DFT results

Compound; Space group; System; Method; Remark; Result
Ca2PtAuN; P4/mmm; -; SevenNet-l3i5 (machine-learned potential); -; mean atomic volume 20 Å3/atom
yttrium lutetium oxide YLu₃O₈; Cm; -; PBEsol0+SOC; -; theoretical band-gap energy 6.5 eV
InAlBSb₃; P3m1; -; HSE06; -; "density of states within about 0.2 eV of the Fermi energy 0.044 states/eV per atom; VRH shear modulus G 32.34 GPa; Hill-averaged Young's modulus 81.75 GPa; elastic constant C11 94.38 GPa; elastic constant C12 33.33 GPa; elastic constant C13 32.53 GPa"
Rb₂SeI₄; I4/mmm; -; r2SCAN; -; hole effective mass mh* harmonically averaged over directions 3.996 m₀
GeSi5N8; F-43m; +1.6% uniaxial strain along [111]; GFN1-xTB (tight binding); -; mean atomic volume 9 Å3/atom
intermetallic CrFe₄Co; F4̄3m; -; r2SCAN; -; "density 7.410 g/cm³; mean nearest-neighbor separation 2.497 angstrom; lattice parameter along the a axis 6.692 angstrom; average distance from the Co site to its 16 nearest neighbors 2.806 angstrom"
Ta₃Ti₂CN₄; P6̄m2; same cell size and shape as Ta₃V₂CN₄; HSE06; -; "density of states within about 0.2 eV of the Fermi energy 0.202 states/eV per atom; spin polarisation of the electronic states near the Fermi level 52.66 %; maximum atom-resolved spin moment 0.426 Bohr magnetons"
Sn₂Hg₂STe₂Se; Pm; -; rVV10; without LO-TO splitting; ω_max(Γ) 178 cm⁻¹
lanthanum gold oxide LaAuO₃; R3̄c; -; SevenNet-l3i5 (machine-learned potential); -; ΔEf -1.6 eV/atom
Ru3Ir; P-6m2; -; r2SCAN; -; "density 15.05 g/cm³; mean nearest-neighbor separation 2.639 angstrom; lattice parameter along the a axis 2.711 angstrom; cell length c 8.592 angstrom; closest interatomic contact involving ruthenium 2.621 angstrom"
tungsten titanium carbide WTi₄C₅; I4/m; -; PET-OMAD-S (machine-learned potential); -; K0 272 GPa
Be2Zn3STe4; R3m; -; PBEsol; -; theoretical smallest direct gap 0.958 eV
Mg₃SSe₂; Immm; -; BEEF-vdW; -; ΔEf -1.3 eV/atom
Sr2CaZr3N6; C2/m; -; PET-OMat-S (machine-learned potential); -; K0 149 GPa
Li₂InAlSeS₃; P1; -0.8% equibiaxial strain in (001); BEEF-vdW; -; mean atomic volume 22 Å3/atom
lanthanum scandium phosphide LaScP₂; P4/mmm; -; LDA; -; "density of states within about 0.2 eV of the Fermi energy 0.151 states/eV per atom; Fermi velocity averaged over the Fermi surface 4.028 10⁵ m/s"